DFT results

IrCuAl4 in I422, Ru substituting for Ir, 1 in 4 | r2SCAN+rVV10 (remark: doubtful: it includes the strain energy of another functional's geometry) | substitutional energy: 0.77 eV
Hg2Zn4Se3Te3 in P3m1, I at the Te position (site 2 of 3), 1 in every 9 substituted | PET-MAD-S 1.6 (machine-learned potential) | substitutional energy: 0.12 eV
Zr2S3Se in P3m1, P at the S position (site 2 of 3), 1 in every 12 substituted | MACE-MPA-0 (machine-learned potential) (remark: doubtful: it includes the strain energy of another functional's geometry) | substitutional energy: 2.25 eV
W2MoGe2Si4 in Fmm2, Ti at the W position (next to 2 Ge and 8 Si), 1 in every 6 substituted | PBEsol | substitutional energy: -0.55 eV
Mn2CoNiSb2 in R3m, Bi at the Sb position (next to 3 Co and 1 Ni), 1 in every 8 substituted | MACE-MPA-0 (machine-learned potential) | substitutional energy: 1.03 eV
InGaN2 in R3m, Sn at the Ga position, 1 in every 7 substituted | LDA (remark: doubtful: it includes the strain energy of another functional's geometry) | substitutional energy: 1.54 eV
CsBrF4 in C2/m, Se substituting for Br (site 2 of 2), 1 in 4 | PBEsol | substitutional energy: -1.45 eV
rock-salt lead selenide in Fm-3m, Cl at the Se position, 1 in every 16 substituted | r2SCAN | substitutional energy: -0.14 eV
Sr2PbTiO6 in P4mm, Ta at the Ti position, 1 in every 4 substituted | PBE | substitutional energy: -0.20 eV
RuNiGe2 in Pmn21, Pt at the Ru position, 1 in every 8 substituted | r2SCAN | substitutional energy: 0.01 eV
barium zirconate (BaZrO3) in I4/mcm, N at the O position (site 1 of 2), 1 in every 18 substituted | LDA (remark: doubtful: it includes the strain energy of another functional's geometry) | substitutional energy: 5.34 eV
In3P2Sb in P3m1, Si at the Sb position, 1 in every 4 substituted | PET-OMat-S (machine-learned potential) | substitutional energy: 0.71 eV
LiOH in P4/nmm, Mg substituting for Li, 1 in 16 | rev-vdW-DF2 | substitutional energy: 1.22 eV
GaAl5N4As2 in P3m1, Si at the N position (site 1 of 4), 1 in every 16 substituted | MACE-MPA-0 (machine-learned potential) | substitutional energy: 5.34 eV
GaAl3As4 in P-3m1, Si substituting for Al (site 2 of 2), 1 in 12 | r2SCAN (remark: doubtful: it includes the strain energy of another functional's geometry) | substitutional energy: 1.20 eV
SnSSe in P3m1, As at the Se position (site 1 of 2), 1 in every 8 substituted | PBE+D3(BJ) (remark: doubtful) | substitutional energy: 1.47 eV
gallium phosphide (GaP), Ge at the Ga position, 1 in every 16 substituted | PBE | substitutional energy: 1.68 eV
SnPb3Te4 in R3m, Li at the Sn position, 1 in every 4 substituted | PET-OMAD-S (machine-learned potential) | substitutional energy: -0.77 eV
Ag3Cu3Sn2 in Pmm2, Pd at the Ag position (site 2 of 2), -0.75% biaxial strain in the (100) plane (indexed on the ordered cell), 1 in 12 | PBE (remark: doubtful: it includes the strain energy of another functional's geometry) | substitutional energy: -0.94 eV
ferroelectric sodium nitrite, S at the N position, 1 in every 8 substituted | MACE-MPA-0 (machine-learned potential) | substitutional energy: -1.55 eV
Cd3Se2Te in P-3m1, Bi substituting for Te, 1 in 4 | LDA (remark: doubtful: it includes the strain energy of another functional's geometry) | substitutional energy: 0.89 eV
ZrWSe2Te2 in P3m1, Ga at the Zr position, 1 in every 4 substituted | PET-OMat-S (machine-learned potential) (remark: doubtful: it includes the strain energy of another functional's geometry) | substitutional energy: 1.81 eV
WMoS4 in P-3m1, Bi at the Mo position, 1 in every 8 substituted | PBE+D3(BJ) | substitutional energy: 6.64 eV
TaCo2 in Fd-3m, Fe at the Co position, 1 in every 16 substituted | PBEsol | substitutional energy: 0.00 eV